Simulation summary

r2SCAN meta-GGA run on CsCl-type RuSi(110) carrying a lone Cl adsorbate in every surface cell, A = 96 Å² per surface cell finished: mean Ru-Cl bond length between added atoms and the substrate = 2.59 Å